Computed values

Compound & Space group & System & Functional & Height above the unrelaxed step edge [Å] & Offset from the unrelaxed step edge towards the lower terrace [Å] & Shortest In-Ir distance [Å] \\
\hline
Ir & Fm-3m & solute element In at the (111)-oriented free surface, In dopant occupying a surface Ir lattice site at the step foot, one dopant per 8.1 Å step length, non-reconstructed (332) vicinal slab, 12.5 Å terraces, close-packed B-step with a triangular microfacet & PBEsol & -1.91 & 0.99 & 2.67 \\